We ran HSE on a (10-10) slab of ScHf2N3 (P-3m1, no. 164) (13.7 Å thin film) and found that its E_vac − E_F is 4.14 eV.
When the (110) surface of Sc3AgIn2 (P4/mmm) (9.5 Å film) is calculated with HISS, the E_vac − E_F is 3.91 eV.
When the (001) surface of HfCoGe (Pnma) (7.1 Å film) is calculated with vdW-DF-C09, the E_vac − E_F is 3.56 eV.
We ran v2-sregTM on a (001) slab of MgScPt (Pnma, no. 62) (8.3 Å thin film) and found that its E_vac − E_F is 3.48 eV.
When the (100) surface of YTe2 (P4/nmm) (15.3 Å film) is calculated with HSE12s, the E_vac − E_F is 5.06 eV.
When a (11-20) slab of InSbSe2 (R-3m, no. 166) (6.2 Å thin film) is calculated with HSE, the E_vac − E_F is 3.91 eV.
We ran r²SCAN on a (110)-oriented film of ZrTiCu (about 9 Å thick, with silver in place of the outermost copper) (remark: doubtful) and found that its E_vac − E_F is 3.96 eV.
We ran r²SCAN on a (110) slab of AuAl8 (I4/mmm, no. 139) (12.0 Å thin film) and found that its E_vac − E_F is 4.57 eV.
When a (0001) slab of Sr4Pt2Au (R-3m, no. 166) (8.5 Å thin film) is calculated with HSE, the E_vac − E_F is 2.58 eV.
When the (110) surface of MoIr (P4/mmm) (5.8 Å film) is calculated with r²SCAN+SOC, the E_vac − E_F is 4.66 eV.
We ran v2-sregTM on a (110) slab of ZrCd (P4/nmm, no. 129) (8.7 Å thin film) and found that its E_vac − E_F is 3.77 eV.
When a (11-20) slab of MgSc4C2S (P-6m2, no. 187) (8.4 Å thin film) is calculated with r²SCAN, the E_vac − E_F is 3.20 eV.
We ran HSE on a (100)-oriented film of YNi2Sb2 (≈9-Å-thick layer, indices in the ordered crystal's lattice basis) and found that its E_vac − E_F is 4.26 eV.
When a (110) slab of NiB (I41/amd, no. 141) (6.2 Å thin film) is calculated with HSE, the E_vac − E_F is 5.53 eV.
We ran GGA-PBEsol on a (100) slab of Cu2ZnO3 (Pmmn, no. 59) (5.9 Å thin film) and found that its E_vac − E_F is 4.74 eV.
We ran GGA-PBEsol on a (110)-oriented film of Ti2NbSb (~10 Å thick, indexed on the ordered crystal's axes, outermost Sb replaced by Bi) and found that its E_vac − E_F is 4.23 eV.
We ran HSE on a (111)-oriented film of Ni6Zn2N (≈12-Å-thick layer, indices in the ordered crystal's lattice basis) and found that its E_vac − E_F is 5.26 eV.
When a (100) slab of CaRh2GeP (I4mm, no. 107) (6.0 Å thin film) is calculated with MS0, the E_vac − E_F is 3.95 eV.
We ran HSEsol on a (100) slab of Ta3Nb2Fe (Cmmm, no. 65) (9.0 Å thin film) (remark: doubtful) and found that its E_vac − E_F is 4.70 eV.
We ran HSEsol on a (10-10) slab of TaTi2C3 (P-3m1, no. 164) (10.7 Å thin film) and found that its E_vac − E_F is 4.24 eV.
When a (100) slab of Ca2CuO3 (Immm, no. 71) (6.5 Å thin film) is calculated with GGA-PBEsol, the E_vac − E_F is 2.83 eV.
When a (001) slab of Ni8Sn2Sb (Immm, no. 71) (16.4 Å thin film) is calculated with r²SCAN, the E_vac − E_F is 4.53 eV.
We ran r²SCAN on a (110) slab of NbCo2Cu (Fm-3m, no. 225) (10.2 Å thin film) and found that its E_vac − E_F is 4.64 eV.
When a (10-10) slab of Pd6Ge2S (P-62m, no. 189) (6.0 Å thin film) is calculated with r²SCAN, the E_vac − E_F is 4.78 eV.